Simulation summary

compound & symmetry & case & method & result \\
\hline
tetragonal SrZn$_2$SnSi & I4mm, no. 107 & - & OFR2 & average DOS within approximately ±0.2 eV of the Fermi level 0.214 states/eV per atom \\
In4As2PSb & I-4 & +2% biaxial strain in the (001) plane, other dimensions held & DFT (r2SCAN) & total energy per atom referenced to zero strain 8.583 meV per atom; average of the two in-plane principal stresses (tension taken as positive) 2.220 GPa \\
tetragonal Zr$_2$InGa & P4/mmm, no. 123 & - & MS2 & mean atomic volume 19.9 Å³/atom \\
trigonal Sb$_2$GaN$_2$As & P3m1, no. 156 & - & SCAN & mean atomic volume 19.0 Å³/atom \\
tetragonal MgZr$_6$Al & P4/mmm, no. 123 & - & DFT-PBEsol & calculated energy band gap 0.00 eV \\
monoclinic Ag$_3$As$_{11}$ & Cm, no. 8 & +2% biaxial strain in the (001) plane & DFT (r2SCAN) & calculated energy band gap 0.52 eV \\
tetragonal CaPt$_2$BP & I4mm, no. 107 & - & PET-OMat-S (machine-learned potential) & lowest zone-centre optic mode frequency (negative when imaginary) 38.60 cm^-1 \\
monoclinic ScO$_2$ (scandium dioxide) & C2/m, no. 12 & - & DFT (LDA) & calculated energy band gap 3.34 eV \\